Simulation summary

At the hybrid DFT (HSE06) level, the Mg_Al–V_Al pair in θ-Al₂O₃ (charge -1, spin 3/2, on the Al site with 4 O at a mean 1.77 Å and the Al site with 6 O at a mean 1.93 Å, about Cs symmetry, nucleus: Mg with 6 O at 1.99 to 2.15 Å, part of the defect, 3.56 Å from the atom with the most spin) (remark: the ground state is unsure; the isotropic part lacks core polarization) shows a ²⁵Mg HFC principal component A_ii (smallest in magnitude) of 0.15 MHz, a principal value of A(²⁵Mg) with the second-largest magnitude of 0.28 MHz and a largest-magnitude ²⁵Mg A-tensor eigenvalue of 0.41 MHz.
At the hybrid DFT (HSE06) level, the Mg_C–N_C pair in cubic diamond (C) (charge 0, spin 1/2, about Cs symmetry, nucleus: Mg with 1 N at 1.80 Å and 11 C at 1.84 to 2.57 Å, part of the defect, 1.87 Å from the atom with the most spin) (remark: the isotropic part lacks core polarization) shows a ²⁵Mg HFC principal component A_ii (smallest in magnitude) of -3.10 MHz, a principal value of A(²⁵Mg) with the second-largest magnitude of 19.1 MHz and a largest-magnitude ²⁵Mg A-tensor eigenvalue of 19.4 MHz.
At the hybrid DFT (HSE06) level, the C_N–Mg_Al pair in w-AlN (charge 0, spin 1, about Cs symmetry, nucleus: Mg with 3 N at 1.99 Å and 1 C at 2.24 Å, part of the defect, 2.24 Å from the atom with the most spin) (remark: the ground state is unsure; the isotropic part lacks core polarization) shows a ²⁵Mg HFC principal component A_ii (smallest in magnitude) of 1.64 MHz, a principal value of A(²⁵Mg) with the second-largest magnitude of 1.65 MHz and a largest-magnitude ²⁵Mg A-tensor eigenvalue of -2.92 MHz.